Q: What does DD-PBE0 give for an H-occupied O vacancy in amorphous In-Zn oxide with In:Zn = 1:2 (mean over sites) (remark: a learned potential made the glass; not checked against measurements)?
A: The reaction energy per H atom for vacancy filling by H2 gas (negative if favourable), vacancy charge 0 empty and +1 filled, EF at the conduction band minimum is -0.30 eV and the reaction energy per H atom for vacancy filling by H2 gas (negative if favourable), vacancy charge +2 empty and +1 filled, EF at the conduction band minimum is -0.56 eV.

Task: estimate the HSE06 (relaxed in HSE06) result for a doubly H-occupied O vacancy in amorphous indium gallium oxide (In/Ga = 1/5) (mean over sites) (remark: a learned potential made the glass; not checked against measurements).
Answer: reaction energy per H atom for vacancy filling by H2 gas (negative if favourable), vacancy charge 0 empty and 0 filled, EF at the conduction band minimum 0.06 eV and reaction energy per H atom for vacancy filling by H2 gas (negative if favourable), vacancy charge +2 empty and 0 filled, EF at the conduction band minimum -0.31 eV

Task: estimate the DD-PBE0 result for two H at a single O vacancy site in amorphous In Ga Zn oxide with In, Ga and Zn in the atomic ratio 10:1:1 (mean over sites) (remark: a learned potential made the glass; not checked against measurements).
Answer: reaction energy per H atom for vacancy filling by H2 gas (negative if favourable), vacancy charge 0 empty and 0 filled, EF at the conduction band minimum 0.25 eV and reaction energy per H atom for vacancy filling by H2 gas (negative if favourable), vacancy charge +2 empty and 0 filled, EF at the conduction band minimum 0.19 eV

Q: What does HSE06 give for a single H atom trapped in an O vacancy in amorphous InGaZnO4, cooled at 270 K/ps (mean over 3 sites with 2 In + 1 Ga around the site) (remark: a learned potential made the glass; not checked against measurements)?
A: The reaction energy per H atom for vacancy filling by H2 gas (negative if favourable), vacancy charge 0 empty and +1 filled, EF at the conduction band minimum is -0.31 eV.